Simulation summary

Q: What does r²SCAN molecular dynamics give for the recoil ejection of AlBr from the surface of surface obtained by adding 1.2 Br atoms per nm² to bare Al(111) (one run with AlBr recoiling as a unit at an initial 2.963 eV along the outward normal, bound to the surface by 6 Al–Al bonds, its Al starting 2.37 Å below the uppermost atom, 0.83 nm² supercell at 0 K)?
A: The maximum magnitude of the restoring force acting on the outgoing AlBr is 1.50 eV/Å, the height gain of the AlBr at peak restoring force is 1.65 angstrom, the angle of departure from the surface normal as the recoiling AlBr comes clear is 1 °, the parallel kinetic energy E∥ of AlBr on clearing the surface is 0.00 eV, the rotation-vibration kinetic energy of the AlBr fragment as it breaks free of the surface is 0.02 eV and the slab KE as the AlBr fragment clears the surface is 0.14 eV.